Simulation summary

SiO$_2$ (amorphous, surface OH: 4.1 nm⁻²), band of the torsion of OH bonded to Si (mixed with the motion of the slab's own bonds; skeletal bend at Si bonded to four O; one mode per cell) at the reacting site before the step O-H* + (O)2Hf(NEtMe)2* → (O)3Hf(NEtMe)* + HNEtMe (earlier: Hf(NEtMe)4 binds at O-H and loses NEtMe as HNEtMe, then the grafted group loses NEtMe as HNEtMe to another O-H), cell covering 1.5 square nanometres / rev-vdW-DF2 (remark: such values missed their lab check in r2SCAN+rVV10; one small patch, and a learned potential made the glass; less sure, as it couples to atoms that were held) / ν̃_harm: 760 cm-1